Calculated properties

Compound; Theory; d(As-S) to the leaving ligand in the reactant [angstrom]; Total Wiberg-Mayer bond order to the dissociating ligand; Relaxed force constant of the cleaved bond, before cleavage [N/m]; q_Bader(LG), reactant (LG = leaving group) [e]; Electronic dissociation energy with fragments kept at their geometries in the reactant [kJ/mol]
gas-phase reaction As(SH)3 → As(SH)2 + SH; PBE0-D3(BJ); 2.245; 0.97; 193; -0.30; 255